Computed values

[r²SCAN+rVV10] bare Ge(100), with buckled dimers (p(2×2)), reaction MoO2Cl2 → MoO2Cl* + Cl* (dissociative adsorption), 1.28 nm² cell (remark: not checked against measurements; its electronic state is in doubt): energy change on going from the separated reactants to the product = -1.90 eV
[HSE06 on r²SCAN geometries] amorphous indium gallium oxide with an atomic In:Ga ratio of 2:1, In atom (bonded to 6 O at 2.11 to 2.32 Å), defect-free, melt-quenched sample 4 (remark: such values missed their lab check, which had only other elements; a learned potential made the glass): ¹¹⁵In NMR quadrupolar coupling parameter C_Q = 213 MHz
[r²SCAN+rVV10] clean β-Ga2O3(010) surface, etch step Cl2(g) → Cl (on 1 O) + Cl (on 2 Ga), with the surface's O-Ga formed (Cl2 breaking its Cl-Cl bond), 1.37 nm² slab model (remark: the surface is metastable, as it has a lower form): vacuum-aligned HOMO level of the starting slab = -6.44 eV, lowest unoccupied level of the slab relative to the vacuum level before reaction = -4.57 eV, Δμz per cell (TS − initial surface, z pointing out of the surface) = -0.14 e Å
[ωB97M-V//ωB97X-D3(BJ)] reactant complex of the gas-phase protolysis YCp3 + CH3OH → Y(CH3O)Cp2 + CpH, spin multiplicity 1 (remark: not checked against measurements): enthalpy at 298 K with respect to the infinitely separated reactants = -63.6 kJ mol⁻¹
[r²SCAN+rVV10] Si0.5Ge0.5(100)-(2×1), with one H on each dimer atom, etch step (*Ge)2(*SiH)Ge• + HF(g) → (*Ge)2(*SiH)GeF + H(g) (the dangling bond taking F from HF), 1.22 nm² cell (remark: one random arrangement of the alloy): ZPVE term in ΔEr (sep. reactants → sep. products) = -0.19 eV
[r2SCAN] zinc-blende GaAs [F-43m], interstitial Ag, charge +1, atom: Ag with 4 Ga at 2.62 Å and 6 As at 2.88 Å, part of the defect: ground-state partial charge on silver from Bader analysis = 0.21 e
[RPBE//r²SCAN+rVV10] m-HfO2(-111) (clean), reaction SiCl3* → SiCl2* + Cl* (further dissociation; following Si2Cl6 → SiCl3* + SiCl3*; the grafted Si is bonded to one O of the surface; SiCl3 = trichlorosilyl), lateral cell area of 1.31 nm² (remark: not checked against measurements): reaction energy = 0.51 eV, reaction energy to the product, at the best site found = 0.26 eV
[HSE06] F on O's site in amorphous In-Ga-Zn oxide (In:Ga:Zn = 2:3:1), at an O site originally bonded to Ga at 1.88 Å, Ga at 2.02 Å, Zn at 2.12 Å, In at 2.22 Å (remark: a learned potential made the glass; not checked against measurements; one site in one model; includes a lasting rearrangement of the glass): reaction energy for filling the oxygen vacancy with ½F2 (charge state +2 → +1, Fermi level at the CBM, negative if favorable) = -4.56 eV